Simulation summary

[r2SCAN+rVV10] tetragonal BeGa2Te4 (space group I-4): volume = 28 Å³/atom
[DFT (r2SCAN)] rhombohedral Pd12Ag6Tl (space group R-3): volume = 16 Å³/atom
[HSE06+D3] tetragonal BaGeP2 (space group I-42d): volume = 24 Å³/atom
[HSE06+D3] hexagonal Cs8Li5Cu3Te8 (space group P-6m2): volume = 33 Å³/atom
[r2SCAN+U+rVV10] monoclinic Cu11O12 (space group C2/m): volume = 11 Å³/atom
[DFT (r2SCAN)] trigonal NiPt (space group P3m1): volume = 13 Å³/atom
[DFT (r2SCAN)] monoclinic BaLaBiZnO6 (space group Pc): volume = 14 Å³/atom
[r2SCANh] Ag15AuGa8B8O32 (space group I-4): volume = 11 Å³/atom
[DFT (r2SCAN)] tetragonal RaSi2S5 (space group I-42d): volume = 26 Å³/atom
[DFT (r2SCAN)] monoclinic NaLiRh5Au5In20 (space group Cm): volume = 21 Å³/atom
[DFT (r2SCAN)] tetragonal CsCdAl2As3 (space group P42/mmc): volume = 27 Å³/atom
[DFT (r2SCAN)] monoclinic ZnAlTaO5 (space group Cc): volume = 10 Å³/atom
[r2SCAN+rVV10] Na2HgSe2 (space group C2/m): volume = 26 Å³/atom
[DFT (r2SCAN)] monoclinic HfB4O8 (space group C2/c): volume = 8 Å³/atom
[DFT (r2SCAN)] ScInO2 (space group R-3m): volume = 14 Å³/atom
[r2SCAN+rVV10] tetragonal LaI2Cl (space group I4/m): volume = 38 Å³/atom
[DFT (r2SCAN)] trigonal Hf8Cd2Al2N5 (space group P-3m1): volume = 16 Å³/atom
[DFT (r2SCAN)] monoclinic La2O2(O2) (space group C2/m): volume = 16 Å³/atom
[DFT-PBEsol] trigonal Zr36Cd18N19 (space group P3m1): volume = 17 Å³/atom
[DFT (r2SCAN)] monoclinic Cu2Zn2VW3O16 (space group P2): volume = 10 Å³/atom
[r2SCANh] tetragonal CaBeO2 (space group I-42d): volume = 10 Å³/atom
[DFT (r2SCAN)] monoclinic Cs3CuMgSF4 (space group P21/m): volume = 27 Å³/atom
[DFT (r2SCAN)] orthorhombic V3O7 (space group Pmma): volume = 12 Å³/atom
[DFT (r2SCAN)] monoclinic TlSrVO5 (space group C2/c): volume = 15 Å³/atom
[DFT (r2SCAN)] HoCoC (space group P42/mmc): volume = 15 Å³/atom
[DFT (r2SCAN)] monoclinic K2Ti3O6 (space group P21/m): volume = 13 Å³/atom
[DFT (r2SCAN)] cubic IrGaGe (space group F-43m): volume = 17 Å³/atom
[hybrid DFT (HSE06)] rhombohedral Cs3Bi2Cu3O6 (space group R-3m): volume = 24 Å³/atom
[r2SCAN+rVV10] monoclinic KHf2Se4 (space group P21/m): volume = 28 Å³/atom
[HSEsol] monoclinic BiCu16Zn7AlSi7Te32 (space group Cm): volume = 26 Å³/atom
[DFT (r2SCAN)] monoclinic AcWO4Cl (space group P21/c): volume = 17 Å³/atom
[DFT (r2SCAN)] rhombohedral Mg12Pt10Zn3 (space group R3m): volume = 17 Å³/atom